Computed values

- (0 1 0) Ag$_{4}$Al$_{5}$ surface in P$\bar{1}$, 8.5 Å thick film: r2SCAN mean nearest-neighbour distance 2.695 Å, film thickness (nucleus to nucleus) 7.570 Å, shortest interatomic distance 2.659 Å
- BaZnAlSi$_{2}$ in I$\bar{4}$m2, Co substituting for Si, 10% Co substitution: LDA electronic DOS in a window of about ±0.4 eV centered on the Fermi energy 0.347 states/eV per atom
- GeBi$_{2}$Se$_{4}$ in R$\bar{3}$m, 2D sheet, N = 2 layers: r²SCAN+rVV10 cleaving energy 0.3 J/m^2
- ScSiSe$_{3}$ in R$\bar{3}$: rVV10 atomic volume 25 Å3/atom
- Nb$_{2}$AuC in P6$_{3}$/mmc, Ge substituting for C, substituted fraction x = 1/8: PBEsol substitution energy 4.2 eV
- Zr$_{2}$V$_{3}$Cr in R$\bar{3}$m, Hf substituting for Zr, substituted fraction x = 1/8: PBEsol substitution energy -0.1 eV
- Nb4V2Mo3 in P-3m1, (11-20) surface, 9.0 Å film: HSE06 calculated E$_{gap}$ 0.0 eV
- ordered SnS$_{1.2}$Se$_{0.8}$ in P$\bar{3}$m1, neutral S vacancy (site 1 of 3), 45-site supercell: r²SCAN+D3(BJ) average outward displacement of the defect's nearest neighbors 0.074 Å, largest host-atom relaxation distance 0.615 Å
- inverse Heusler Fe$_{2}$CoGe: r²SCAN+rVV10 atomic volume 11 Å3/atom
- BeHgS2 in Pmn21: HSE06 formation energy per atom -0.6 eV/atom
- (1 1 0) TiPtAu surface in I4mm, 9.4 Å thick film: LDA electron work function 4.8 eV
- CaZnSbH in R3m: SevenNet-l3i5+D3(BJ) (machine-learned potential) atomic volume 20 Å3/atom
- ZrSnS$_{4}$ in C2/c, 2D sheet, number of layers: 1: PET-OMat-S+D3(BJ) (machine-learned potential) formation energy per atom -1.0 eV/atom
- Hf$_{2}$Ti$_{2}$Al$_{3}$ in Cmmm, neutral Hf vacancy, 28-atom simulation cell, with respect to the elemental phases: r2SCAN formation enthalpy 4.0 eV
- YZnRhGe$_{2}$ in I$\bar{4}$m2: rMS-RPBEl electronic DOS in a window of about ±0.2 eV centered on the Fermi energy 0.384 states/eV per atom
- Cd$_{4}$OF$_{6}$ in P4$_{2}$/nmc, Cl substituting for F (site 1 of 2), substituted fraction x = 1/24: HSE06 calculated maximum bandgap in the neighbourhood of the Fermi energy 3.674 eV, calculated gap between the highest occupied and lowest unoccupied levels 3.674 eV